Computed values

- indium nitride (InN), (10-10) facet, 6.2-Å-thick slab: MACE-MPA-0 (machine-learned potential) surface energy σ 1.18 J m⁻²
- GeC7 (P-43m), Si at the Ge position, on 1 of 8 sublattice sites: LDA (remark: doubtful) substitution energy -2.09 eV